the reaction MoOCl3(g) + Al(CH3)3(g) → Mo(s) + AlCl3(g) + CO(g) + 1/2 H2(g) + 2 CH4(g)
functional: ωB97M(2) with measured sublimation enthalpies
remark: the same calculation in ωB97M-V missed its lab check
ΔH_r at 298 K: -2.96 eV